DFT results

crystal	symmetry	method	result
Fe4Ni15Ru	P4/mmm, No. 123	DFT-r2SCAN	electrons per atom (filled shells, Fe 3d) 6.6; band centre from the Fermi level (filled shells, Fe 3d) -3.84 eV; electrons per atom (filled shells, Ni 3d) 8.8; band centre from the Fermi level (filled shells, Ni 3d) -2.52 eV; electrons per atom (filled shells, Ru 4d) 7.4; band centre from the Fermi level (filled shells, Ru 4d) -3.42 eV
Rh2CuSn2	Pmma	DFT-r2SCAN	electrons per atom (filled shells, Rh 4d) 8.5; band centre from the Fermi level (filled shells, Rh 4d) -2.77 eV; electrons per atom (filled shells, Cu 3d) 9.8; band centre from the Fermi level (filled shells, Cu 3d) -2.92 eV; electrons per atom (filled shells, Sn 5s) 1.4; band centre from the Fermi level (filled shells, Sn 5s) -8.14 eV
Bi2MgRuO6	P2_1/c, No. 14	DFT-r2SCAN	electrons per atom (filled shells, Bi 6s) 1.8; band centre from the valence band top (filled shells, Bi 6s) -9.34 eV; electrons per atom (filled shells, Bi 6p) 1.3; band centre from the valence band top (filled shells, Bi 6p) -4.79 eV; electrons per atom (filled shells, Ru 4d) 5.9; band centre from the valence band top (filled shells, Ru 4d) -3.41 eV
Ag2TeF6	P4_2/mnm, No. 136	DFT-r2SCAN	electrons per atom (filled shells, Ag 4d) 9.9; band centre from the valence band top (filled shells, Ag 4d) -1.30 eV; electrons per atom (filled shells, Te 5s) 1.8; band centre from the valence band top (filled shells, Te 5s) -8.96 eV; electrons per atom (filled shells, Te 5p) 1.4; band centre from the valence band top (filled shells, Te 5p) -6.99 eV